Q: What does ωB97M-V//r²SCAN+rVV10 give for the reaction Sn* + 4 F* + PMe3(g) → Sn vacancy + SnF4(PMe3)(g) at a top Sn atom (originally bonded to 5 O and 1 F) on fluorinated rutile SnO₂(110) slab with 9.3 surface F per nm² (1.29 nm² cell) (remark: not checked against measurements; sensitive to the slab's thickness)?
A: The overall reaction energy per atom removed is 4.57 eV.

Task: estimate the rev-vdW-DF2//r²SCAN+rVV10 result for the reaction Zr* + 4 F* + 2 CH3COOH(g) → Zr vacancy + ZrF2(CH3COO)2(g) + 2 HF(g) at a top Zr atom (originally bonded to 6 F) on β-ZrF₄ (100) facet (1.54 nm² cell) (remark: r2SCAN+rVV10 missed its lab check on which materials etch).
Answer: overall reaction energy per atom removed 2.88 eV

Task: estimate the rev-vdW-DF2//r²SCAN+rVV10 result for the etch reaction MgF2(s) + 2 C2H6(g) → Mg(C2H5)2(g) + 2 HF(g) of bulk MgF2 (P42/mnm) (remark: only r2SCAN+rVV10 has a lab check's verdict).
Answer: overall reaction energy per atom removed 8.25 eV

Q: What does r²SCAN+rVV10 give for the reaction Hf* + 4 F* + SiI4(g) → Hf vacancy + HfF3I(g) + SiFI3(g) at a top Hf atom (originally bonded to 6 F) on non-crystalline HfOF₂ (1.39 nm² cell) (remark: this method missed its lab check on which materials etch; one site of one small amorphous model)?
A: The overall reaction energy per atom removed is 2.69 eV.

Task: estimate the RPBE//r²SCAN+rVV10 result for the reaction Zr* + 4 F* + 3 Sn(acac)2(g) → Zr vacancy + ZrF(acac)3(g) + 3 SnF(acac)(g) at a top Zr atom (originally bonded to 6 F; already out on the surface, 6.4 Å from its lattice site) on fluorinated monoclinic ZrO2(-111), with 18.0 F per nm² (in a rebuilt form of the surface, 1.33 nm² cell) (remark: r2SCAN+rVV10 missed its lab check on which materials etch; the surface has many rebuilt forms, and lower ones may exist; the surface is metastable, as it has a lower form).
Answer: overall reaction energy per atom removed 0.26 eV

Q: What does RPBE//r²SCAN+rVV10 give for the reaction Sn* + 4 F* + 2 CO(g) → Sn vacancy + SnF4(CO)2(g) at a top Sn atom (originally bonded to 6 F) on SnF₄(001) (1.65 nm² cell) (remark: not checked against measurements)?
A: The overall reaction energy per atom removed is 1.38 eV.

Q: What does rev-vdW-DF2//r²SCAN+rVV10 give for the reaction In* + 3 F* + 3 NH3(g) → In vacancy + In(NH2)3(g) + 3 HF(g) at a top In atom (originally bonded to 3 O and 3 F) on fluorine-terminated bixbyite-type In₂O₃(111) with a F surface density of 3.4 nm⁻² (1.78 nm² cell) (remark: r2SCAN+rVV10 missed its lab check on which materials etch)?
A: The overall reaction energy per atom removed is 7.02 eV.

Q: What does RPBE//r²SCAN+rVV10 give for the reaction Al* + 3 F* + 2 Hdmae(g) → AlF(dmae)2(g) + 2 HF(g) (dmae = 2-dimethylaminoethoxide) at the added Al atom (originally bonded to 5 F) on α-AlF3(01-12) with one added AlF3 unit (1.92 nm² cell) (remark: r2SCAN+rVV10 missed its lab check on which materials etch)?
A: The overall reaction energy per atom removed is 1.66 eV.

Task: estimate the HSE06-D3(BJ)//r²SCAN+rVV10 result for the reaction Zn* + 2 F* + 2 CH3COOH(g) → Zn vacancy + Zn(CH3COO)2(g) + 2 HF(g) at a top Zn atom (originally bonded to 5 F) on ZnF₂(110) (1.65 nm² cell) (remark: r2SCAN+rVV10 missed its lab check on which materials etch).
Answer: overall reaction energy per atom removed 3.03 eV

Task: estimate the HSE06-D3(BJ)//r²SCAN+rVV10 result for the reaction La* + 3 Cl* + 3 NH3(g) → La vacancy + La(NH2)3(g) + 3 HCl(g) at a top La atom (originally bonded to 8 Cl) on LaCl₃(101̄0) (1.96 nm² cell) (remark: r2SCAN+rVV10 missed its lab check on which materials etch).
Answer: overall reaction energy per atom removed 9.67 eV

Q: What does HSE06-D3(BJ)//r²SCAN+rVV10 give for the reaction Ag* + Cl* + CO(g) → Ag vacancy + AgCl(CO)(g) at a top Ag atom (originally bonded to 4 Cl) on AgCl(100) (1.81 nm² cell) (remark: not checked against measurements; the whole slab distorted, so it may not be the real surface)?
A: The overall reaction energy per atom removed is 1.69 eV.

Q: What does HSE06-D3(BJ)//r²SCAN+rVV10 give for the etch reaction TiO2(s) + 4 CH3COOH(g) → Ti(CH3COO)4(g) + 2 H2O(g) of bulk crystalline TiO₂ (I41/amd) (remark: only r2SCAN+rVV10 has a lab check's verdict; the last uptake includes an O atom's return to its site)?
A: The overall reaction energy per atom removed is 0.92 eV.

Task: estimate the HSE06-D3(BJ)//r²SCAN+rVV10 result for the etch reaction BaF2(s) + 2 HNMe2(g) → Ba(NMe2)2(g) + 2 HF(g) of bulk crystalline BaF₂ (Fm-3m) (remark: only r2SCAN+rVV10 has a lab check's verdict).
Answer: overall reaction energy per atom removed 7.30 eV